Compound & Space group & Theory & Result \\
\hline
ScNiRuSi2 & I-4m2 & DFT (r2SCAN) & 450 nm reflectance 44 %; 550 nm reflectance 45 %; 633 nm reflectance 60 %; 650 nm reflectance 60 % \\
In3Se2 & Fdd2 & r2SCAN+rVV10 & mean Bader atomic volume of indium 23.5 Å³; mean Bader atomic volume of selenium 28.4 Å³ \\
Mn$_{2}$Co$_{2}$Ir$_{2}$GaSi & P$\bar{4}$m2 & DFT (r2SCAN) & C11 376 GPa; C12 109 GPa; C13 184 GPa; C33 291 GPa; C44 133 GPa; C66 58.3 GPa \\
Ti & P6/mmm & DFT (r2SCAN) & electron occupation of the 3d subshell per titanium atom 3.0; band center ε_3d − E$_{F}$ of occupied Ti states -1.37 eV \\
NaLiLa$_{2}$Ti$_{4}$O$_{12}$ & P1 & hybrid DFT (HSE06) & calculated electronic band gap 3.85 eV \\
Pd$_{5}$Cu$_{2}$Bi & I4/mmm & DFT (r2SCAN) & EFG tensor eigenvalue V$_{zz}$ for Cu 0.48 ×10²¹ V/m²; EFG asymmetry parameter η at the Cu site 0.00; abs(C$_{Q}$) for Cu 2.57 MHz; highest nuclear quadrupole resonance frequency of copper 1.29 MHz; EFG tensor eigenvalue V$_{zz}$ for Bi -5.72 ×10²¹ V/m²; EFG asymmetry parameter η at the Bi site 0.00 \\
LaIrSi & P2$_{1}$/c & DFT (r2SCAN) & mean Bader atomic volume of lanthanum 21.9 Å³; mean Bader atomic volume of iridium 26.7 Å³; mean Bader atomic volume of silicon 16.7 Å³ \\
C$_{2}$H$_{12}$Cl$_{4}$N$_{4}$O$_{2}$OsS$_{2}$ & P$\bar{4}$ & r2SCAN+rVV10 & E$_{form}$ -0.58 eV per atom \\
Hf$_{4}$CoCuP$_{2}$ & Pm & DFT (r2SCAN) & average net Bader charge per Hf atom 1.51 e; average net Bader charge per Co atom -1.43 e; average net Bader charge per Cu atom -1.22 e; average net Bader charge per P atom -1.70 e \\
Ba$_{2}$Ag$_{2}$In$_{3}$ & C2/m & DFT (r2SCAN) & energy width ΔE of the hyperbolic window 0.00 eV; mean imaginary part of the interband dielectric function from 800 to 2500 nm 32 \\
Ba2Au4Sn3Bi & P-4m2 & DFT (r2SCAN) & electron occupation of the 5p subshell per barium atom 6.0; band center ε_5p − E$_{F}$ of occupied Ba states -13.78 eV; electron occupation of the 5d subshell per gold atom 9.7; band center ε_5d − E$_{F}$ of occupied Au states -4.73 eV; electron occupation of the 5s subshell per tin atom 1.7; band center ε_5s − E$_{F}$ of occupied Sn states -7.26 eV \\
Rb2Ag2BaCl6 & C2/m & hybrid DFT (HSE06) & calculated electronic band gap 4.40 eV \\
CaLa4Y & P4/mmm & DFT (r2SCAN) & worst-axis ρ$_{0λ}$ 96.0 ×10⁻¹⁶ Ω m² \\
Ra$_{2}$PaAs$_{3}$ & C2/m & r2SCAN+rVV10 & energy above the convex hull 0.0 meV atom⁻¹; cohesive energy per atom 4.47 eV per atom; density 7.48 g/cm3; E$_{form}$ (SOC) -1.256 eV per atom \\
monoclinic Li2Pb3US6 & C2/m & hybrid DFT (HSE06) & calculated E$_{g}$ (direct) 2.34 eV \\
AgVF$_{5}$ & C2/c & r2SCAN+U & cell volume per atom 14.5 Å³ per atom \\